DFT results

Calculations on SnSb₅Te₄ (I4/mmm) (start: r²SCAN) with G0W0@r²SCAN yield an excited-electron lifetime at 2 eV from one-shot GW of 7.0 fs, an inelastic mean free path of electrons at 2 eV from one-shot GW of 8.8 nm, a G0W0 quasiparticle lifetime of holes 2 eV below the Fermi level of 10.4 fs, a G0W0 hole inelastic mean free path at 2 eV of 9.2 nm and an inelastic mean free path of electrons at 5 eV from one-shot GW of 2.1 nm.

With r²SCAN, we obtain for Ru4Pd2Ag7Zn2Ge2Si (P4/mmm) (spin-orbit: if heavy) an electrical resistivity due to phonon scattering at 300 K in the direction of highest conductivity (r²SCAN plus any spin-orbit coupling correction) of 6.14 uOhm cm, a maximum-to-minimum directional resistivity ratio from r2SCAN with any spin-orbit coupling correction of 14.79, a ρ_ph(77 K) from Ziman's formula (r2SCAN, with any SOC correction) of 1.61 uOhm cm, a d ln ρ_e-ph/dT at T = 300 K (r2SCAN, SOC-corrected where applicable) of 0.355 % per K, a Drude relaxation time at 300 K (r2SCAN, with any spin-orbit correction) of 17.7 fs and a plasma frequency ω_p (r²SCAN, with any spin-orbit correction) of 5.56 eV.